DFT results

| crystal | space group | case | functional | remark | result |
|---|---|---|---|---|---|
| Ba7Y3O2 | Cmmm | - | DFT-PBEsol | - | unit-cell parameter a 5.437 Å; cell length b 27.97 Å; c lattice constant 5.576 Å; density 4.935 g/cm3; average nearest-neighbour interatomic distance 2.947 Å |
| ScInSe2 | P-3m1 | - | SG4 | without LO-TO splitting | highest-frequency Γ mode without LO–TO splitting 279 cm^-1 |
| RbBeAs | No. 194 | - | PET-OMAD-S (machine-learned potential) | - | ΔH_f -0.35 eV per atom |
| Pb₄MnSe₂Te₃ | No. 107 | +1.2% equibiaxial strain in (001) | DFT-HSE06 | not the ground state | calculated energy band gap 0.85 eV |
| Ru7Ir | I4/mmm | - | SevenNet-0 (machine-learned potential) | - | lowest optical phonon frequency at Γ (imaginary shown as negative) -130.0 cm^-1 |
| Ca2Pt4AgSb3 | P-4m2 | - | DFT (LDA) | doubtful: it includes the strain energy of another functional's geometry | ΔH_f -0.63 eV per atom |
| CdHfN2 | P3m1 | - | DFT-HSE06 | - | B_0 182 GPa |
| CrMnSb₂O₈ | No. 65 | strained +2.25% in shear between [010] and [100] | HSEsol | - | magnetic moment 0.58 μ_B/atom |
| Zn2HgSe3 | P1 | - | DFT-HSE06 | - | ΔH_f -0.52 eV per atom |
| Zn₂CrS₄ | No. 42 | - | BEEF-vdW | - | largest local magnetic moment (spin contribution) 1.945 μ_B |
| Cu₂ZnVS₄ | No. 82 | - | PET-OMat-S (machine-learned potential) | - | ΔH_f -0.57 eV per atom |
| Hg₂Zn₃S₃Te₂ | No. 160 | - | DFT-HSE06 | - | calculated minimum direct energy gap 0.650 eV |